Relaxed structures from a DFT study of S on O's site next to S on O's site in ZnO (P63mc)

They can include metastable forms, forms that only their symmetry keeps from distorting, and reference structures, such as a clean host or a free molecule. Many lattices were held, and may come from another functional. Learned potentials proposed many of the starting structures, and made any amorphous part.

A supercell with the defect (68 O, 2 S and 70 Zn atoms, charge +1, net moment 1 μB), relaxed in HSE06:
140
Lattice="0 11.2078 -5.2115 8.0885 -8.4059 -5.2115 -8.0885 -8.4059 -5.2115" pbc="T T T"
O 0.006 -9.35 -13.658
O -0.018 -3.72 -13.602
Zn -3.242 -1.865 -13.051
Zn -1.635 -4.687 -13.005
Zn 1.631 -4.64 -13.009
Zn -0.009 -1.836 -12.999
Zn 3.241 -1.835 -12.984
Zn -0.092 -7.535 -12.904
O -1.594 -10.276 -11.074
O -3.209 -7.451 -11.106
O -3.241 -1.881 -11.064
O 1.623 0.915 -11.051
O 4.802 0.915 -11.06
S -4.908 1.035 -11.104
O -1.576 0.952 -11.052
O -0.005 -13.071 -11.042
O 1.613 -10.296 -11.026
O -0.02 -7.496 -10.969
O 3.233 -7.484 -11.038
O -1.616 -4.681 -11.043
O 1.616 -4.666 -11.039
O -0.018 -1.859 -11.032
O 3.218 -1.875 -11.019
Zn 1.635 -12.163 -10.406
Zn -1.632 -12.115 -10.421
Zn 0.006 -9.368 -10.379
Zn -1.625 -6.533 -10.384
Zn 1.618 -6.539 -10.435
Zn -3.218 -3.757 -10.416
Zn -0.002 -3.735 -10.436
Zn 3.23 -3.744 -10.411
Zn -1.636 -0.915 -10.434
Zn 1.605 -0.939 -10.409
Zn 4.842 -0.944 -10.43
Zn 0.046 1.88 -10.435
Zn 3.213 1.875 -10.438
Zn 6.373 1.867 -10.434
Zn -0.205 -14.854 -10.321
Zn -4.88 -1.169 -10.326
Zn -3.016 2.026 -10.313
Zn -6.853 1.642 -10.098
O -3.207 -9.305 -8.535
O -4.81 -6.522 -8.532
O 1.622 -6.54 -8.456
O -0.004 -3.739 -8.466
O -1.64 -0.926 -8.465
O 4.866 -0.934 -8.453
O -0.003 1.877 -8.455
O 3.238 1.885 -8.46
O 6.484 1.868 -8.459
O 1.626 4.679 -8.462
O 4.866 4.673 -8.456
O 1.618 -12.154 -8.434
O -1.625 -12.128 -8.443
O -0.001 -9.349 -8.416
O 3.229 -9.346 -8.441
O 4.855 -6.552 -8.441
O -1.612 -6.526 -8.423
O -6.465 -3.754 -8.438
O -3.234 -3.729 -8.446
O 3.241 -3.743 -8.435
O 6.486 -3.749 -8.44
O -4.864 -0.962 -8.397
O 1.616 -0.928 -8.429
O -3.211 1.896 -8.378
O -4.811 4.69 -8.368
O -1.604 4.683 -8.446
O -6.531 1.833 -8.244
Zn -0.024 -1.875 -7.873
Zn 3.246 -1.873 -7.855
Zn 4.848 0.939 -7.863
Zn 1.621 0.953 -7.853
Zn -1.638 -10.255 -7.819
Zn 1.619 -10.281 -7.815
Zn 4.85 -10.267 -7.825
Zn -3.232 -7.466 -7.819
Zn 0.01 -7.47 -7.829
Zn 3.229 -7.476 -7.832
Zn -4.839 -4.685 -7.819
Zn -1.612 -4.66 -7.813
Zn 1.608 -4.675 -7.848
Zn 4.862 -4.685 -7.842
Zn -6.492 -1.896 -7.777
Zn -3.22 -1.877 -7.787
Zn 6.471 -1.888 -7.833
Zn -4.825 0.923 -7.796
Zn -1.596 0.92 -7.807
Zn 0.014 3.748 -7.839
Zn 3.239 3.754 -7.839
Zn -1.61 6.549 -7.82
Zn 1.627 6.541 -7.833
Zn -3.192 3.759 -7.744
S -6.396 -7.572 -5.879
O 3.228 -7.474 -5.853
O 1.611 -4.664 -5.871
O 4.88 -4.678 -5.862
O -0.036 -1.87 -5.903
O 3.263 -1.869 -5.866
O 1.625 0.967 -5.867
O -0.011 3.738 -5.866
O 3.245 3.762 -5.864
O -0.167 9.233 -5.856
O 0.045 -7.47 -5.849
O 6.421 -7.478 -5.844
O -3.096 -7.388 -5.842
O -4.809 -4.629 -5.838
O -1.594 -4.62 -5.839
O -3.234 -1.842 -5.825
O -1.627 0.922 -5.844
O -3.24 3.718 -5.79
O -1.66 6.493 -5.847
O 1.585 6.479 -5.846
Zn 1.594 -0.941 -5.403
Zn 3.245 -3.761 -5.304
Zn 4.89 -0.903 -5.299
Zn -0.026 1.877 -5.281
Zn 3.274 1.889 -5.296
Zn -1.494 -6.461 -5.207
Zn 1.638 -6.518 -5.225
Zn 4.809 -6.529 -5.219
Zn -3.198 -3.689 -5.198
Zn 0.027 -3.704 -5.216
Zn -4.864 -0.939 -5.202
Zn -1.61 -0.931 -5.2
Zn -3.242 1.844 -5.202
Zn -1.621 4.643 -5.199
Zn 1.604 4.61 -5.205
Zn -0.048 7.373 -5.21
Zn -4.6 -6.411 -5.092
O 1.559 -0.966 -3.433
O 3.238 -3.774 -3.322
O -0.027 1.883 -3.304
O -3.232 -3.732 -3.225
O 0.011 -3.735 -3.237
O -1.616 -0.933 -3.226
Zn 3.221 -1.861 -2.974
Zn 1.624 0.916 -2.958
Zn 0.008 -1.866 -2.623
Zn -1.612 0.934 -2.619
Zn 0.006 3.718 -2.604
